InAl4AsSb4 (space group R3m) was studied in r2SCAN, where its harmonic mean of the directional hole effective masses equals 0.185 m_e.

Within SCAN+rVV10, NaLi3Ti4Ir4Sn4 (space group P-43m) is found to have a harmonic mean of the directional hole effective masses of 0.777 m_e and a median energy of optical transitions of 3.356 eV.

AgGaP$_{2}$Se$_{6}$ (space group C2) was studied in r2SCAN, where its harmonic mean of the directional hole effective masses equals 0.690 m_e and its median energy of optical transitions equals 4.733 eV.

Within PBEsol, BaAl2Po4 (space group I422) is found to have a harmonic mean of the directional hole effective masses of 0.195 m_e, a G$_{VRH}$ of 14.76 GPa, a Young's modulus (Voigt–Reuss–Hill average) of 37.00 GPa, an elastic stiffness c11 of 35.07 GPa, an elastic stiffness c12 of 17.02 GPa and an elastic stiffness c13 of 17.23 GPa.

Cu$_{2}$TeCl$_{6}$ (space group R-3) was studied in mBEEF (remark: doubtful), where its harmonic mean of the directional hole effective masses equals 7.270 m_e.

NaAlSe$_{2}$ (space group I-42d) was studied in PBEsol+D3, where its harmonic mean of the directional hole effective masses equals 0.585 m_e.

Mg$_{6}$Te$_{5}$Se (space group C2/m) was studied in PBEsol (remark: doubtful), where its harmonic mean of the directional hole effective masses equals 0.554 m_e.

Within AM05, RbKPtTe$_{2}$ (space group Imm2) (remark: doubtful) is found to have a harmonic mean of the directional hole effective masses of 1.731 m_e.

tetragonal SnTiO$_{3}$ (space group P4mm) was studied in LDA, where its harmonic mean of the directional hole effective masses equals 0.463 m_e.

Y$_{2}$TaNbN$_{4}$O$_{2}$ (space group C2) was studied in vdW-DF2, where its harmonic mean of the directional hole effective masses equals 1.695 m_e.

Within r2SCAN, Cu2Ga6AsP3Te4 (space group Fmm2) is found to have a harmonic mean of the directional hole effective masses of 0.192 m_e and an enthalpy of mixing ΔH$_{mix}$ from the P-4m2 end members CuGa$_{3}$As$_{2}$Te$_{2}$ and CuGa$_{3}$P$_{2}$Te$_{2}$ of 0.885 meV/atom.

Within TM, Cs2SnCl2I2 (space group I4/mmm) is found to have a harmonic mean of the directional hole effective masses of 0.296 m_e.

SrBi2HfS6 (space group R3) was studied in r2SCAN, where its harmonic mean of the directional hole effective masses equals 0.582 m_e.

RbLiSnF6 (space group P312) was studied in HSE12 (remark: doubtful), where its harmonic mean of the directional hole effective masses equals 4.934 m_e.

Within r2SCAN, K$_{2}$Cd$_{2}$STe$_{2}$ (space group C2/m) is found to have a harmonic mean of the directional hole effective masses of 0.538 m_e, a G$_{VRH}$ of 8.31 GPa, a Young's modulus (Voigt–Reuss–Hill average) of 21.87 GPa, a polycrystalline Poisson's ratio ν (Hill average) of 0.317, a longitudinal acoustic velocity (polycrystalline average) of 2.724 km/s and a transverse wave speed c$_{T}$ in a polycrystalline solid of 1.411 km/s.

Within r2SCAN, Cu4Zn2TiGeS8 (space group Pm) is found to have a harmonic mean of the directional hole effective masses of 0.966 m_e, a median energy of optical transitions of 4.264 eV and an enthalpy of mixing ΔH$_{mix}$ from the Pmn21 end members Cu$_{2}$ZnTiS$_{4}$ and Cu$_{2}$ZnGeS$_{4}$ of 0.637 meV/atom.

Within PBEsol, Li$_{2}$SiSe$_{3}$ (space group Cmc2$_{1}$) (remark: doubtful) is found to have a harmonic mean of the directional hole effective masses of 1.027 m_e.

Ca$_{3}$MgHg$_{4}$As$_{4}$ (space group P1) was studied in r2SCAN (remark: doubtful: the gap is so narrow that the bands may be inverted), where its harmonic mean of the directional hole effective masses equals 0.197 m_e.

SrCaAg$_{2}$O$_{4}$ (space group P-1) was studied in HSE06, where its harmonic mean of the directional hole effective masses equals 0.782 m_e and its enthalpy of mixing ΔH$_{mix}$ from the C2/m end members SrAgO$_{2}$ and CaAgO$_{2}$ equals 3.091 meV/atom.

Within r2SCAN, Bi$_{4}$O$_{7}$ (space group P-1) (remark: doubtful) is found to have a harmonic mean of the directional hole effective masses of 1.969 m_e.

Cs2InCl5 (space group I4mm) was studied in r2SCAN (remark: doubtful: two programs disagree under PBEsol), where its harmonic mean of the directional hole effective masses equals 2.805 m_e.

Within PBEsol, KClF$_{2}$ (space group R-3m) (remark: doubtful) is found to have a harmonic mean of the directional hole effective masses of 3.328 m_e.

Within mBJ, AlIn$_{5}$Sb$_{6}$ (space group P31m) is found to have a harmonic mean of the directional hole effective masses of 0.111 m_e.

Within LDA, Ga2TeS (space group C2/m) is found to have a harmonic mean of the directional hole effective masses of 0.282 m_e.

Sr4TaNb3O14 (space group Amm2) was studied in r2SCAN (remark: doubtful), where its harmonic mean of the directional hole effective masses equals 3.035 m_e.

Within rVV10, a two-dimensional crystal of MgI$_{2}$ (space group R-3m) (2 monolayers) is found to have a harmonic mean of the directional hole effective masses of 0.779 m_e.

MgBePbGeP4 (space group I-4) was studied in r2SCAN, where its harmonic mean of the directional hole effective masses equals 0.237 m_e, its G$_{VRH}$ equals 40.59 GPa, its Young's modulus (Voigt–Reuss–Hill average) equals 102.2 GPa, its elastic stiffness c11 equals 109.2 GPa, its elastic stiffness c12 equals 51.38 GPa and its elastic stiffness c13 equals 52.68 GPa.

ScVO4 (space group Cmcm) was studied in PBEsol (remark: doubtful), where its harmonic mean of the directional hole effective masses equals 1.921 m_e.

Within TASK, FrLiHgSe$_{2}$ (space group I-4m2) is found to have a harmonic mean of the directional hole effective masses of 0.566 m_e.

Within r2SCAN+rVV10, a two-dimensional crystal of CdAt$_{2}$ (space group R-3m) (2 monolayers) is found to have a harmonic mean of the directional hole effective masses of 0.480 m_e.

Within r2SCAN, Mg$_{2}$MoWN$_{4}$ (space group C2/m) is found to have a harmonic mean of the directional hole effective masses of 0.402 m_e and an enthalpy of mixing ΔH$_{mix}$ from the P63/mmc end members MgMoN$_{2}$ and MgWN$_{2}$ of -3.562 meV/atom.

Within HSE06+D3(BJ), a two-dimensional crystal of Sb$_{2}$S$_{2}$Te (space group R3m) (2 monolayers) (remark: doubtful) is found to have a harmonic mean of the directional hole effective masses of 0.443 m_e.